amorphous GeS2, reaction S-S + HBr → S-Br + H-S of one molecule with one S-S bond, at one 2.06 Å bond picked for a low transition state, with the attacked S bonded to 1 S and 1 Ge, and the leaving S to 2 S at an angle of 107° to the bond / transition-state theory on r²SCAN+rVV10 (remark: not checked against measurements; a learned potential made the glass; the highest of 3 saddles; a higher saddle may lie on the way; no tunnelling or back reaction) / log10 of the attempt frequency in s⁻¹ at 25 °C, including the zero-point energy factor 12.3 / log10(k/s⁻¹) at 400 °C, with the molecule already next to the bond 3.5 / log₁₀ of the pseudo-first-order rate constant per bond in s⁻¹, in equilibrium with gas at 1 bar and 400 °C -1.3 / log10 of the attempt frequency in s⁻¹ at 400 °C, including the zero-point energy factor 12.4 / log10(k/s⁻¹) at 900 °C, with the molecule already next to the bond 7.3 / log₁₀ of the pseudo-first-order rate constant per bond in s⁻¹, in equilibrium with gas at 1 bar and 900 °C 1.7